EAM (force field) gives Ti4Mo [C2/m] (remark: without LO-TO splitting) an ω$_{max}$(Γ) of 294 cm^-1.
GGA-PBEsol gives FeSi-type PdGa (remark: without LO-TO splitting) an ω$_{max}$(Γ) of 239 cm^-1.
PET-OMat-S (machine-learned potential) predicts that Cd$_2$HgSnS$_4$ [Pmm2, No. 25] (same cell size and shape as Cd$_2$HgZnS$_4$) (remark: without LO-TO splitting) has an ω$_{max}$(Γ) of 316 cm^-1.
HSEsol predicts that YCuGa5 [P4/mmm] (remark: without LO-TO splitting) has an ω$_{max}$(Γ) of 232 cm^-1.
GGA-PBEsol gives Ta$_3$Nb$_3$As$_3$Sb$_2$P [C2, No. 5] (-0.75% biaxial strain parallel to (001)) (remark: without LO-TO splitting) an ω$_{max}$(Γ) of 361 cm^-1.
GGA-PBEsol gives Pt2Mo-type MoNi$_2$ (remark: without LO-TO splitting) an ω$_{max}$(Γ) of 259 cm^-1.
r²SCAN gives Ag2HPS4 [P1] (remark: without LO-TO splitting) an ω$_{max}$(Γ) of 2552 cm^-1.
r²SCAN predicts that Zr$_4$CoPd [P4/mmm, No. 123] (remark: without LO-TO splitting) has an ω$_{max}$(Γ) of 226 cm^-1.
HSE predicts that RuPdNi$_2$Si$_2$ [P4mm, No. 99] (remark: without LO-TO splitting) has an ω$_{max}$(Γ) of 430 cm^-1.
r²SCAN gives Sc$_9$Hf$_2$Zr [Immm, No. 71] (uniaxially strained by -2.25% along [010], zero transverse strain) (remark: without LO-TO splitting) an ω$_{max}$(Γ) of 215 cm^-1.
GGA-PBEsol predicts that Hf$_2$Mn [I4/mmm, No. 139] (same cell size and shape as Ta$_2$Mn) (remark: without LO-TO splitting) has an ω$_{max}$(Γ) of 232 cm^-1.
PET-MAD-S 1.6 (machine-learned potential) gives Pb$_3$Si$_2$C$_3$ [Fmm2, No. 42] (remark: without LO-TO splitting) an ω$_{max}$(Γ) of 949 cm^-1.
r²SCAN predicts that NbRh$_2$Zn [I4/mmm, No. 139] (remark: without LO-TO splitting) has an ω$_{max}$(Γ) of 215 cm^-1.
PBEsol+D3 predicts that NaH$_2$I [P2$_1$/m, No. 11] (remark: without LO-TO splitting) has an ω$_{max}$(Γ) of 4138 cm^-1.
GGA-PBEsol gives BeCd3Te3Se [R3m] (remark: without LO-TO splitting) an ω$_{max}$(Γ) of 418 cm^-1.
GGA-PBEsol gives HfCuSn [P4/nmm] (remark: without LO-TO splitting) an ω$_{max}$(Γ) of 213 cm^-1.
PET-OMat-S (machine-learned potential) gives AuCu$_4$Pd [F-43m, No. 216] (remark: without LO-TO splitting) an ω$_{max}$(Γ) of 347 cm^-1.
GGA-PBEsol predicts that InSb$_2$Se [P-1, No. 2] (remark: without LO-TO splitting) has an ω$_{max}$(Γ) of 194 cm^-1.
PET-OMat-S (machine-learned potential) predicts that CoPt$_8$ [I4/mmm, No. 139] (remark: without LO-TO splitting) has an ω$_{max}$(Γ) of 171 cm^-1.
PET-MAD-S 1.6 (machine-learned potential) predicts that Ga$_4$Al$_3$NAs$_6$ [R3m, No. 160] (same cell size and shape as Ga$_4$Al$_3$NP$_6$) (remark: without LO-TO splitting) has an ω$_{max}$(Γ) of 650 cm^-1.
GFN1-xTB (tight binding) predicts that B$_4$P$_3$Sb [P3m1, No. 156] (remark: without LO-TO splitting) has an ω$_{max}$(Γ) of 782 cm^-1.
PET-OMAD-S (machine-learned potential) predicts that CsNa$_2$InCl$_6$ [R3, No. 146] (remark: without LO-TO splitting) has an ω$_{max}$(Γ) of 265 cm^-1.
r²SCAN gives TaV2MoO6 [R3] (at 5 GPa) (remark: doubtful; without LO-TO splitting) an ω$_{max}$(Γ) of 706 cm^-1.
DFT-LDA predicts that cubic PTO [Pm-3m, No. 221] (remark: without LO-TO splitting) has an ω$_{max}$(Γ) of 509 cm^-1. Measurements on PbTiO3 (tetragonal, P4mm) find a highest zone-centre phonon of 794 cm⁻¹ (single crystal, A1(LO3) mode, Raman).
SevenNet-0 (machine-learned potential) gives LaCr2Si2C [P4/mmm] (-0.5% uniaxial strain along [001]) (remark: without LO-TO splitting) an ω$_{max}$(Γ) of 384 cm^-1.
GGA-PBEsol predicts that VFe$_3$ [Pm-3m, No. 221] (uniaxially strained by +1% along [111], zero transverse strain) (remark: doubtful; without LO-TO splitting) has an ω$_{max}$(Γ) of 328 cm^-1.
r²SCAN predicts that beta-molybdenum diboride (remark: without LO-TO splitting) has an ω$_{max}$(Γ) of 914 cm^-1.
MACE-MPA-0 (machine-learned potential) predicts that Ru$_2$Rh$_3$Al$_5$ [P4/mmm, No. 123] (remark: without LO-TO splitting) has an ω$_{max}$(Γ) of 359 cm^-1.
r²SCAN gives niobium(V) oxide [C2/m, No. 12] (+0.8% uniaxial deformation along [100]) (remark: without LO-TO splitting) an ω$_{max}$(Γ) of 967 cm^-1. Experimentally, unstrained Nb2O5 (N, C2/m) has a highest zone-centre phonon of 995 cm⁻¹ (298 K).
r²SCAN predicts that In$_3$GaB$_2$As$_6$ [P3m1, No. 156] (remark: without LO-TO splitting) has an ω$_{max}$(Γ) of 642 cm^-1.
r²SCAN gives Sn$_2$GeC$_5$ [Pm, No. 6] (remark: without LO-TO splitting) an ω$_{max}$(Γ) of 1745 cm^-1.
GGA-PBEsol predicts that Ca$_3$GeO$_5$ [P-43m, No. 215] (remark: without LO-TO splitting) has an ω$_{max}$(Γ) of 758 cm^-1.